| Formula | System | Method | Remark | Ground-state partial charge on Hf from Bader analysis [e] | Bader charge on core-ionised Hf, counting the hole's positive charge [e] |
|---|---|---|---|---|---|
| HfO2(001) (monoclinic, hydroxylated, bridging OH at 7.6 nm⁻²) | surface Hf atom (bonded to 6 O, and to O of the adsorbate; 1.0 Å below the adsorbate-free surface's top heavy atom) beside intact adsorbed hexafluoroacetylacetone (enol), surface coverage 0.95 nm⁻² | r²SCAN on r²SCAN+rVV10 geometries | at best metastable, as a reacted form is lower | 2.67 | 2.82 |